Simulation summary

With DFT-r2SCAN, we obtain for the BaCaCdAsBi(110) surface (Cmc2$_1$) (8.9 Å thick layer) an ionisation energy of 3.43 eV.